First-principles data

compound  symmetry  system  functional  average transverse strain [%]
tetragonal ordered Cu4Sn0.5Ge0.5  P422  +1% [110] uniaxial strain  r²SCAN  -0.325
Ca5Ir3S12  P-62m  -0.8% uniaxial strain along [1-100]  r²SCAN  0.322
rhombohedral perovskite AlBiO3  -  +2.4% [11-20] uniaxial strain  HSE  -0.545
In2S2Te  R3m  -2.25% uniaxial strain along [0001]  r2SCAN+D3(BJ)  0.391
tetragonal VCu2NaS4  P-42m  +1.2% [110] uniaxial strain  HSE  -0.318
trigonal SnAs4Se7  P-3m1  -1.2% [11-20] uniaxial strain  r2SCAN+rVV10  0.403
tetragonal Al3NiRu2  P4/mmm  -0.8% [001] uniaxial strain  r²SCAN  0.244
hexagonal iron monogermanide  P6/mmm  +1.5% [0001] uniaxial strain  r²SCAN  -0.194